Computed values

| Compound | Symmetry | Method | n(In 5s) per atom summed over filled states | Indium 5s band centre (filled states only, Fermi level at zero) [eV] | n(In 5p) per atom summed over filled states | Indium 5p band centre (filled states only, Fermi level at zero) [eV] |
|---|---|---|---|---|---|---|
| Ca5In3 | P-62m | r²SCAN | 1.6 | -5.22 | 3.3 | -1.34 |